First-principles data

Task: estimate the r²SCAN+rVV10 result for the (201) surface of Th2Rh2Hg (P4/mbm).
Answer: work function Φ 3.32 eV